Simulation summary

When a disordered bcc Mo0.917Ti0.083 alloy slipped on (110) by half the Burgers vector 1/2[1-11] (without solute segregation) is calculated with RPBE on r²SCAN geometries (remark: not checked against measurements), the γ-surface energy is 1439 mJ/m².
When the reaction Ru(Me-amd)2(CO)2(g) + 10 N2O(g) → Ru(s) + 6 CO2(g) + 4 HCN(g) + 7 H2(g) + 10 N2(g) (Me-amd: N,N'-dimethylacetamidinate) is calculated with optB88-vdW//rev-vdW-DF2 (remark: this method missed its lab check, putting depositions too far uphill), the reaction energy (electronic) is -16.53 eV, the Gibbs free energy of reaction at 200 °C and 1 bar partial pressure of each gas is -29.11 eV, the Gibbs free energy of reaction at 300 °C and 1 bar partial pressure of each gas is -31.28 eV and the Gibbs free energy of reaction at 400 °C and 1 bar partial pressure of each gas is -33.48 eV.
When the gas-phase reaction cyclo[C(CCH2)CHCHCHCH] → cyclo[C(CCH)CHCHCHCH] + H is calculated with PBE0-D3(BJ), the ΔrH(298 K) is 339.0 kJ/mol and the entropy change on reaction at a temperature of 298 K and a pressure of 1 bar is 120 J/(mol K).
When Ge on Si's site next to Sn on Si's site in alpha-quartz SiO2 (space group P3221) (charge 0, atom: Ge with 4 O at 1.73 to 1.74 Å, part of the defect) is calculated with r²SCAN ΔSCF (remark: such values missed their lab check), the Ge 2p BE shift referenced to the germanium-on-silicon defect with charge 0 is -0.20 eV, the initial-state term of ΔEB(Ge 2p) (reference: Ge on the Si site, defect charge 0) is -0.12 eV and the Ge 2p XPS shift due to final-state effects (referenced to germanium substituting for silicon in the 0 charge state) is -0.08 eV.